Calculated properties

Within PET-OMat-S+D3(BJ) (machine-learned potential), ZnPbP$_2$ (I$\bar{4}$2d) (biaxially strained by +2% in the (001) plane) is found to have a lowest optical-branch frequency at the BZ center (negative for an imaginary mode) of 58.94 cm^-1.
Within MACE-MPA-0 (machine-learned potential), Rb$_2$CaCd$_2$Te$_4$ (C2/m) is found to have a lowest optical-branch frequency at the BZ center (negative for an imaginary mode) of 36.89 cm^-1.
Within DFT (PBEsol), AgAuTe$_2$ (P3m1) is found to have a lowest optical-branch frequency at the BZ center (negative for an imaginary mode) of 29.87 cm^-1, an ab-plane electron-phonon resistivity at 300 K of 55.01 uOhm cm, a 300 K lattice-scattering resistivity along c of 68.67 uOhm cm, an electron-phonon coupling parameter of 1.064 and an electron mean free path at 300 K of 2.503 nm.
RbKZnSn (P2$_1$/m) ((001) in-plane biaxial strain of +3.6%, no out-of-plane cell relaxation) was studied in CHGNet 0.3.0+D3(BJ) (machine-learned potential) (remark: doubtful: it relaxed to a cell whose proportions differ from the given one's by over 8%), where its lowest optical-branch frequency at the BZ center (negative for an imaginary mode) equals -62.76 cm^-1.
Within PET-OMat-S (machine-learned potential), Ca$_3$Zn (Pm$\bar{3}$m) (cell parameters taken from Ca$_3$Mg) is found to have a lowest optical-branch frequency at the BZ center (negative for an imaginary mode) of 34.45 cm^-1.
Within DFT (PBEsol), Ba$_2$Bi$_2$O$_2$S$_3$ (C2/m) (biaxially strained by -0.75% in the (100) plane) is found to have a lowest optical-branch frequency at the BZ center (negative for an imaginary mode) of 50.21 cm^-1, an average ε$_∞$ of 7.953 and an orientationally averaged refractive index in the long-wavelength limit of 2.820.
Within r2SCAN meta-GGA, Cd$_2$SiO$_4$ (I$\bar{4}$2m) is found to have a lowest optical-branch frequency at the BZ center (negative for an imaginary mode) of 94.38 cm^-1, an average ε$_∞$ of 3.132, an orientationally averaged refractive index in the long-wavelength limit of 1.770 and a n$_e$ − n$_o$ of -0.041. Experiment gives Cd2SiO4 (Fddd) a size of the birefringence of 0.014 (at 589 nm).
Within DFT (PBEsol), ZnGaAlSeTe3 (P1) is found to have a lowest optical-branch frequency at the BZ center (negative for an imaginary mode) of 61.08 cm^-1, an average ε$_∞$ of 9.229 and an orientationally averaged refractive index in the long-wavelength limit of 3.038.
Within DFT (PBEsol), Cu$_3$AsTe$_4$ (I$\bar{4}$2m) ([100] axis strained uniaxially by +1%) (remark: metallic, and in good metals electrons carry most of the heat; the lattice part leaves out scattering by electrons, so may be too high) is found to have a lowest optical-branch frequency at the BZ center (negative for an imaginary mode) of 53.16 cm^-1, a directionally averaged lattice thermal conductivity κ$_L$ at 300 K of 5.914 W/(m·K), a κ$_L$ (⊥ c, 300 K) of 6.300 W/(m·K), a c-axis lattice thermal conductivity at 300 K of 5.143 W/(m·K) and a mean κ$_{lat}$ of the monoisotopic crystal at T = 300 K of 6.013 W/(m·K). Measurements on unstrained Cu3AsTe4 (phase not stated) find a thermal conductivity of 5.9 W/(m K) (300 K).
PbGeSi$_8$ (R3m) was studied in r2SCAN meta-GGA (remark: metallic, and in good metals electrons carry most of the heat; the lattice part leaves out scattering by electrons, so may be too high), where its lowest optical-branch frequency at the BZ center (negative for an imaginary mode) equals 42.55 cm^-1, its directionally averaged lattice thermal conductivity κ$_L$ at 300 K equals 28.68 W/(m·K), its κ$_L$ (⊥ c, 300 K) equals 40.27 W/(m·K) and its mean κ$_{lat}$ of the monoisotopic crystal at T = 300 K equals 31.15 W/(m·K).
Within MACE-MPA-0 (machine-learned potential), In$_3$AlP$_3$N (Pmm2) is found to have a lowest optical-branch frequency at the BZ center (negative for an imaginary mode) of 59.08 cm^-1.
Within r2SCAN meta-GGA, In$_2$Si$_2$O$_7$ (C2/m) ([010] axis strained uniaxially by -1.6%) is found to have a lowest optical-branch frequency at the BZ center (negative for an imaginary mode) of 110.4 cm^-1, an average ε$_∞$ of 3.223 and an orientationally averaged refractive index in the long-wavelength limit of 1.795.
Within DFT (PBEsol), Heusler ScPd2In (Fm-3m) is found to have a lowest optical-branch frequency at the BZ center (negative for an imaginary mode) of 96.74 cm^-1.
BeZn$_3$Te$_4$ (P$\bar{4}$m2) was studied in DFT (PBEsol), where its lowest optical-branch frequency at the BZ center (negative for an imaginary mode) equals 48.36 cm^-1, its average ε$_∞$ equals 8.625 and its orientationally averaged refractive index in the long-wavelength limit equals 2.937.
Ga3AlN3As (P3m1) (+1.2% shear strain between [1-100] and [11-20]) was studied in DFT (PBEsol), where its lowest optical-branch frequency at the BZ center (negative for an imaginary mode) equals 48.93 cm^-1.
In$_4$GaP$_2$Sb$_3$ (R3m) (biaxially strained by -1% in the (0001) plane) was studied in r2SCAN meta-GGA, where its lowest optical-branch frequency at the BZ center (negative for an imaginary mode) equals 27.89 cm^-1.
LaHfGe (P4/nmm) was studied in DFT (PBEsol), where its lowest optical-branch frequency at the BZ center (negative for an imaginary mode) equals 73.59 cm^-1.
Within r2SCAN meta-GGA, RuSi$_2$ (I4/mcm) is found to have a lowest optical-branch frequency at the BZ center (negative for an imaginary mode) of 59.09 cm^-1.
Within HSE06 hybrid DFT, α-BiFeO$_3$ ((0001) in-plane biaxial strain of -3%, no out-of-plane cell relaxation) is found to have a lowest optical-branch frequency at the BZ center (negative for an imaginary mode) of 91.31 cm^-1.
Zr$_2$Ir$_2$BiSb (P$\bar{4}$m2) was studied in HSE06 hybrid DFT, where its lowest optical-branch frequency at the BZ center (negative for an imaginary mode) equals 97.66 cm^-1.
Sc2TiTe4 (Cmmm) was studied in r2SCAN meta-GGA, where its lowest optical-branch frequency at the BZ center (negative for an imaginary mode) equals 39.29 cm^-1.
Within r2SCAN meta-GGA, Sc$_2$ZnAl (P4/mmm) is found to have a lowest optical-branch frequency at the BZ center (negative for an imaginary mode) of 151.5 cm^-1.
Within DFT (PBEsol), SnGe (P3m1) is found to have a lowest optical-branch frequency at the BZ center (negative for an imaginary mode) of 34.03 cm^-1.
Within MACE-MPA-0 (machine-learned potential), ScPO$_4$ (Cmmm) is found to have a lowest optical-branch frequency at the BZ center (negative for an imaginary mode) of 71.75 cm^-1.